DFT results

When Sr4SnTe5 (P-3m1) is calculated with r²SCAN+rVV10, the density ρ is 5.07 g cm⁻³ and the atomisation energy per atom is 4.02 eV/atom.
When AlGeP (P3m1, No. 156) (temperature: 300) is calculated with Boltzmann equation in PET-MAD, on a structure that the potential relaxed and DFT didn't, the off-diagonal share of the lattice thermal conductivity at 300 K in an MLIP-based BTE calculation is 0.77 %, the 4-phonon scattering normalised by total scattering for heat-transporting modes at 300 K (phonon Boltzmann equation, MLFF) is 8.6 %, the cutoff MFP giving half of the total lattice thermal conductivity at 300 K by the BTE with a machine-learned force field is 99.8 nm, the a-axis lattice thermal conductivity at 300 K (BTE, machine-learned potential) is 43.00 W/m·K, the κ_lat along the b axis at 300 K from the phonon Boltzmann equation with a machine-learned potential is 43.00 W/m·K and the c-axis phonon thermal conductivity κph at T = 300 K (Boltzmann transport equation, MLFF) is 18.32 W/m·K.